HSE gives Pb2AlTaO6 (space group #225) (6 GPa) (remark: without LO-TO splitting) a highest optical phonon frequency at Γ of 881 cm-1.
EAM (force field) gives L11 CuNi (space group R-3m) an atomic volume of 11.3 Å³ per atom.
r²SCAN predicts that CsAgSi2 (space group #131) has a CBM effective mass of 0.29 m_0.
LDA predicts that LuAlBr4Cl2 (space group #5) (remark: doubtful: it includes the strain energy of another functional's geometry) has an energy of mixing ΔE_mix (reference states: LuAlCl6 and LuAlBr6, both in space group C2) of 0.605 meV/atom.
SCAN gives Mg2Y6Ga3Si (space group #107) (biaxially strained by -1.6% in the (001) plane) a DOS within ~0.4 eV of E_F of 0.613 states/eV per atom.
HSE gives ordered Sc0.5Ga0.5N (space group #166) (+2% strain along the [0001] axis, no transverse cell relaxation) a calculated direct gap E_g,dir of 3.981 eV.
LDA gives ordered Ga0.25Al0.75N (space group #156) (5 GPa) an atomic volume of 10.2 Å³ per atom.
r²SCAN predicts that Y3PtAl3Si2 (space group #189) has a calculated band-gap energy of 0.00 eV.
r²SCAN predicts that zincblende boron nitride (-1.5% strain along the [111] axis, no transverse cell relaxation) has a mean NN distance of 1.543 Å, a shortest N nearest-neighbour distance of 1.543 Å and a maximum first-shell N–neighbour separation r_max of 1.562 Å.
r2SCAN+SOC gives AgCu2AsTe4 (space group #121) (remark: doubtful: it includes the strain energy of another functional's geometry) an enthalpy of formation of -0.05 eV atom⁻¹.
GLLB-SC predicts that Sn2TiS3Se3 (space group #156) has a calculated band-gap energy of 0.83 eV.
r²SCAN predicts that AuGaSe2 (space group P42/m) (remark: without LO-TO splitting) has a highest optical phonon frequency at Γ of 284 cm-1.